crystal & system & functional & remark & ΔBE(C 1s) vs. C bonded to H, O and 2 C in AlMe2(OiPr)(g) [eV] \\
\hline
α-cristobalite SiO2(101) slab with single (Q3) silanols at a coverage of 4.9 nm⁻² & C atom (in C4H10AlO; bonded to H, O and 2 C) of the adsorbed product of the step O-H* + AlMe2(OiPr) → O-AlMe(OiPr)* + CH4, θ = 0.61 nm⁻² & PBEsol ΔSCF on r2SCAN+rVV10 geometries & not checked against measurements; the product may have lower forms & -0.20 \\